DFT results

Compound & Space group & Theory & Mass density [g cm⁻³] & Average nearest-neighbour interatomic distance [Å] & Unit-cell parameter a [Å] & Unit-cell parameter c [Å] & Average distance between Ge and its 6 nearest neighbours [Å] & Average distance between Si and its 6 nearest neighbours [Å] \\
\hline
rhombohedral LiCo$_{3}$Fe$_{3}$Si$_{3}$Ge & R3m & PBE & 6.474 & 2.370 & 4.905 & 18.77 & 2.416 & 2.414 \\